Simulation summary

C (Fd-3m), Ti on C's site, neutral | PBEsol (partly with r²SCAN force constants) + T-matrix and Boltzmann transport (remark: the same calculation in r2SCAN missed its lab check; from a small supercell, whose images affect the defect strongly) | n$_{defect}$ for a 10% reduction in κ$_L$ at 300 K 1.3e+18 cm⁻³ | n$_{defect}$ for a 50% reduction in κ$_L$ at 300 K 1.9e+19 cm⁻³
diamond cubic Si, $\mathrm{W_{i}}$, electrically neutral | PBEsol (partly with r²SCAN force constants) + T-matrix and Boltzmann transport (remark: the same calculation in r2SCAN missed its lab check; from a small supercell, whose images affect the defect strongly) | n$_{defect}$ for a 10% reduction in κ$_L$ at 300 K 1.8e+18 cm⁻³ | n$_{defect}$ for a 50% reduction in κ$_L$ at 300 K 3e+19 cm⁻³